| Formula | Symmetry | Case | Functional | Remark | Result | expt. |
|---|---|---|---|---|---|---|
| PbCoS2 | P4/nmm | no spin | AM05 | - | theoretical energy gap 0.00 eV | - |
| RbRh3O6 | C2/m | on the lattice of RbCo3O6 | DFT-LDA | - | net spin moment 0.13 Bohr magnetons per atom | - |
| SbOBr | P4/nmm | - | optB88-vdW | - | average volume per atom 20.7 Å3/atom | - |
| CoPtNiSi6 | P3m1 | - | OFR2 | - | average volume per atom 13.7 Å3/atom | - |
| ScCu2Ni2In | P-4m2 | - | PET-OMat-S (machine-learned potential) | - | formation energy from the elements -0.32 eV atom⁻¹ | - |
| FeNiMn2O6 | R3 | on the lattice of FeNiTi2O6 | GGA-PBEsol | doubtful: the run may have ended in a false, metastable or unconverged electronic or spin state | net spin moment 1.05 Bohr magnetons per atom | - |
| LiPtPd2 | P4/mmm | on the lattice of MgPtPd2 | DFT-LDA | - | electronic density of states near the Fermi level (within about 0.2 eV) 0.890 states/eV per atom; mean Fermi speed 3.455 10⁵ m/s | - |
| Hf3GeO | Cmcm | - | optB88-vdW | - | electronic density of states near the Fermi level (within about 0.2 eV) 0.302 states/eV per atom | - |
| Cs2KGaF6 | Fm-3m | - | r2SCAN meta-GGA | - | bulk modulus B_0 39 GPa | - |
| La4FeCuCo2Ge8 | Cm | -1.5% biaxial strain in the (001) plane | PET-OMAD-S (machine-learned potential) | - | strain energy per atom 3.504 meV/atom; mean in-plane stress (negative in compression) -1.973 GPa | - |
| HfSiO4 | P-4m2 | - | r2SCAN meta-GGA | - | density ρ 7.417 g/cc; average nearest-neighbor distance 1.859 angstrom; a 3.295 angstrom; unit-cell edge length c 5.581 angstrom; mean Si-site bond distance (CN = 4) 1.794 angstrom | HfSiO4 (tetragonal, I41/amd): density = 7 g/cm³ (298 K) |
| BeCdSe2 | I-42d | - | SOGGA | - | theoretical energy gap 1.81 eV | - |
| Pu2O2S | P-3m1 | +1.6% uniaxial strain along [0001] | PBEsol+U+SOC | - | net spin moment 1.86 Bohr magnetons per atom | - |
| Cs5AuO2Se | P4/mmm | - | GGA-PBEsol | doubtful | mean high-frequency relative permittivity 3.719; zero-frequency electronic refractive index (directional average) 1.929 | - |
| Rb2SrSn2S4 | C2/m | +2% biaxial strain in the (001) plane | GGA-PBEsol | - | strain energy per atom 3.569 meV/atom; mean in-plane stress (negative in compression) 0.971 GPa | - |
| Ba2Ni2Pd2Sb3 | I-4m2 | - | PET-OMat-S (machine-learned potential) | without LO-TO splitting | highest phonon wavenumber at q = 0 (without LO–TO splitting) 201 cm^-1 | - |